DFT results

| crystal | system | functional | remark | optical ionization energy (vertical) for electron detrapping from charge -4 [eV] |
|---|---|---|---|---|
| monoclinic HfO2 | Rh_Hf center, total magnetic moment 0 μB for q = -3 and 1 μB for q = -4, metastable configuration at q = -3 | DFT-r2SCAN | a lower electronic state was found; one charge is never the lowest (negative U); such energies were too low in their lab check | 2.01 |